First-principles data

| Crystal | Case | Theory | Remark | Result |
|---|---|---|---|---|
| reaction Al(CH3)2(Cp)* → Al(CH3)2* + (Cp)* on Al-terminated RuAl(100) | - | RPBE//rev-vdW-DF2 | an adsorbate's ring lies on the surface, and has nearly left its metal | energy barrier for the surface reaction from the adsorbed initial state 0.13 eV |
| the reaction N2H4* → NH2NH* + H* on Ru(10-15) precovered with 8.9 NH per nm² | 1.35 nm² cell | r2SCAN+rVV10//rev-vdW-DF2 | the same calculation in rev-vdW-DF2 missed its lab check on clean surfaces' barriers | energy barrier for the surface reaction from the adsorbed initial state 0.76 eV; activation barrier for the back reaction starting from separately adsorbed products 0.91 eV; ΔΔE_TS (covered − clean, each vs. gas phase) 0.96 eV |
| the reaction Co(iPr-dad)2* → Co(CH3CH(CH3)NCHCNCH(CH3)CH3)(iPr-dad)* + H* on Co/Si-terminated CoSi(100) precovered with 0.6 iPr-dad per nm² | 1.56 nm² cell, iPr-dad: 1,4-diisopropyl-1,4-diazabutadiene | RPBE//rev-vdW-DF2 | the reactant is unbound in this method, so this means little | energy barrier for the surface reaction from the adsorbed initial state 0.47 eV |
| CH2CC(O)O* → CHCC(O)O* + H* on Ir(100) | - | rev-vdW-DF2 | this method missed its lab check | energy barrier for the surface reaction from the adsorbed initial state 0.46 eV |
| the reaction SiFI2* → SiI2* + F* on Ni/Si-terminated NiSi(010) (axes b < a < c) | - | RPBE//rev-vdW-DF2 | further bonds break past the saddle | energy barrier for the surface reaction from the adsorbed initial state 0.67 eV |
| CH3CH(CH3)OH* → CH3CH(CH3)O* + H* on Mo(110) precovered with 1.8 CH2CHCHCH2/nm² | 1.12 nm² cell | r2SCAN+rVV10//rev-vdW-DF2 | the same calculation in rev-vdW-DF2 missed its lab check on clean surfaces' barriers; the layer has a lower arrangement that the search missed | energy barrier for the surface reaction from the adsorbed initial state 0.32 eV; ΔΔE_TS (covered − clean, each vs. gas phase) 0.27 eV |
| H loss from cyclo[C(CH2CH3)(SiH3)CHCHCHCH]* to the surface, giving cyclo[C(CH2CH3)(SiH2)CHCHCHCH]* + H*, on Co/Si-terminated CoSi2(110) | - | optB88-vdW//rev-vdW-DF2 | the same calculation in rev-vdW-DF2 missed its lab check; the barrier may be too low, as DFT didn't follow the whole path; it probably has a faster way to split | energy barrier for the surface reaction from the adsorbed initial state 0.84 eV; transition-state level on the energy profile, with the gas-phase reactant as zero -0.56 eV |
| reaction Rh(EtCp)(chd)* → Rh(cyclo[CH2CHCHCHCHCH])(EtCp)* + H* on Rh(211) precovered with 7.9 O per nm² | 1.78 nm² cell, chd: 1,3-cyclohexadiene | r2SCAN+rVV10//rev-vdW-DF2 | the same calculation in rev-vdW-DF2 missed its lab check on clean surfaces' barriers; the layer rearranges into a higher form than its reference, and a lower one may exist; an adsorbate's ring lies on the surface, and has nearly left its metal; the slab's lower magnetic state isn't used | energy barrier for the surface reaction from the adsorbed initial state 1.11 eV |
| the reaction SiH4* → SiH3* + H* on Si-terminated MnP-type RhSi(011) (axes b < a < c) precovered with 12.6 Si per nm² | 1.58 nm² cell | r2SCAN+rVV10//rev-vdW-DF2 | the same calculation in rev-vdW-DF2 missed its lab check on clean surfaces' barriers; the search may have missed a lower arrangement of the layer | energy barrier for the surface reaction from the adsorbed initial state 0.34 eV; activation barrier for the back reaction starting from separately adsorbed products 1.29 eV; transition-state level on the energy profile, with the gas-phase reactant as zero 0.08 eV |
| cleavage of adsorbed SiCl4 to adsorbed SiCl3 plus adsorbed Cl on Ru/Si-terminated CsCl-type RuSi(110) precovered to 16.5 Ru per nm² | 0.97 nm² cell | rev-vdW-DF2 | this method missed its lab check on clean surfaces' barriers; the program warned about an electronic state; the saddle is mainly another motion than the bond's breaking; DFT didn't follow the whole path; further bonds break past the saddle | energy barrier for the surface reaction from the adsorbed initial state 0.07 eV; transition-state level on the energy profile, with the gas-phase reactant as zero -0.62 eV |
| CH3CNC(CH2)CH2* dissociating to CH3CNC(CH)CH2* + H* on Al/Cu-terminated θ-CuAl2(101) | - | optB88-vdW//rev-vdW-DF2 | the same calculation in rev-vdW-DF2 missed its lab check; the surface itself rearranges | energy barrier for the surface reaction from the adsorbed initial state 1.55 eV |
| reaction AlCl3* → AlCl2* + Cl* on Al-terminated γ-TiAl(110) precovered with 8.8 Cl per nm² | 1.37 nm² cell | r2SCAN+rVV10//rev-vdW-DF2 | the same calculation in rev-vdW-DF2 missed its lab check on clean surfaces' barriers; the surface itself rearranges; the layer rearranges into a higher form than its reference, and a lower one may exist; an adsorbed state may be short-lived; the layer has a lower arrangement that the search missed; the search may have missed a lower arrangement of the layer; may include a further rebuilding of the surface; the layer is metastable; only an estimate, as no saddle converged; the slab's lower magnetic state isn't used | energy barrier for the surface reaction from the adsorbed initial state 1.24 eV |